crystal; symmetry; case; functional; remark; result
Au2Ni4Si7(001); No. 12; 7.5 Å thick film; r2SCAN+SOC; -; workfunction 5.06 eV
Au2SnBi; P-6m2; Pb substituting for Bi, 1 in 8; BEEF-vdW; doubtful: it includes the strain energy of another functional's geometry; substitution energy E_sub -0.07 eV
Pt2Te(0001); No. 194; 13.0 Å thick film; r2SCAN+SOC; -; density of states within about 0.2 eV of the Fermi energy 0.379 states/eV per atom
CaSb(11-20); No. 194; 14.2 Å thick film; r2SCAN+SOC; doubtful: the k-mesh, or the interpolation on it, may be too coarse; specific surface energy 0.57 J/m^2
SSeZn2; No. 25; tellurium dopant on a sulfur site (TeS) (site 1 of 3), site fraction 1/6; LDA; doubtful: it includes the strain energy of another functional's geometry; substitution energy E_sub 1.50 eV
CaFe4La3O12; No. 6; neutral oxygen vacancy defect (VO) (site 2 of 8), 40 atoms/cell; PBEsol; -; "density of states within about 0.4 eV of the Fermi energy 0.463 states/eV per atom; spin polarization near the Fermi level -64.38 %; total magnetic moment per cell 24.5 μ_B; maximum local spin moment 2.787 μ_B"
Pd6SbV; No. 123; -; r2SCAN; -; "density of states within about 0.4 eV of the Fermi energy 0.669 states/eV per atom; spin polarization near the Fermi level 44.03 %; maximum local spin moment 1.904 μ_B"
NiYZn11; No. 2; neutral nickel on the zinc site (NiZn) (next to 10 Zn), 26-atom cell, μi = μi(pure element); SevenNet-l3i5 (machine-learned potential); -; formation energy E_f -0.71 eV
Bi6I12PbPt; No. 148; chlorine dopant on an iodine site (ClI) (2-fold site), site fraction 1/24; GW (G0W0 from r2SCAN); -; "calculated largest gap near EF 1.950 eV; calculated E_gap (HOMO-LUMO) 1.950 eV"
Hf3PdSb2Zr3; No. 157; neutral palladium on the zirconium site (PdZr), 27 atoms/cell; r2SCAN; -; "average outward displacement of the defect's nearest neighbors -0.015 Å; largest host-atom relaxation distance 0.101 Å"
MoNb10; No. 12; -; PBEsol; without LO-TO splitting; highest phonon wavenumber at q = 0 (without LO–TO splitting) 222 cm-1
IrLa3Pd2Sn3(10-10); No. 189; 6.5 Å thick film; r2SCAN; -; calculated Eg 0.00 eV
Nb2RhCo; P4/mmm; -; PET-OMat-S (machine-learned potential); -; lowest zone-center optical phonon frequency (negative if imaginary) 108.1 cm-1
Mo2ReSe8W; No. 6; freestanding sheet, 3L; r2SCAN+D3(BJ); -; density of states within about 0.2 eV of the Fermi energy 0.426 states/eV per atom
GeNi5(010); No. 65; 20.7 Å thick film; HSE06; doubtful: the cells may be in different spin or electronic states, so their differences needn't come from the stated change; workfunction 4.42 eV
Cd2Mg3O8Zn3; No. 156; neutral zinc on the magnesium site (ZnMg) (site 3 of 3), 48-atom cell, μi = μi(pure element); r2SCAN; -; formation energy E_f 2.43 eV
BSe (boron monoselenide); -; aluminum dopant on a boron site (AlB) in a sheet, site fraction 1/32; HSE03; -; ionization potential (IP) 6.00 eV
Nb6RhAu; Pm-3; neutral Nb-on-Rh antisite, 32-atom cell; r2SCAN; -; "average outward displacement of the defect's nearest neighbors 0.025 Å; largest host-atom relaxation distance 0.027 Å"
S2Se2SnV; No. 164; antimony dopant on a tin site (Sb_{Sn}), site fraction 1/4; rev-vdW-DF2; -; substitution energy E_sub 0.98 eV
Cd3SSeTe2Zn; No. 6; -; BEEF-vdW; -; "S-wave velocity of the polycrystalline material 1.603 km s⁻¹; θD^el 170.5 K"
Fe4Ga4Y3; No. 217; -; PBEsol; -; "density of states within about 0.4 eV of the Fermi energy 0.980 states/eV per atom; spin polarization near the Fermi level -23.67 %; G_VRH 40.85 GPa; Young's modulus E in the Hill approximation 107.7 GPa; elastic constant C11 153.6 GPa; elastic constant C12 71.84 GPa"
LiNaTe(001); No. 62; 8.3 Å thick film; TPSS; -; electron affinity 1.66 eV
Nb2P3Ta; No. 8; neutral native phosphorus interstitial (P_{i}), 48-atom cell, μi = μi(pure element); HSE06; doubtful: it includes the strain energy of another functional's geometry; formation energy E_f 3.35 eV
Bi4CaCs4Mg2Sr; No. 121; -; PET-MAD-S 1.6 (machine-learned potential); -; bulk modulus B 16 GPa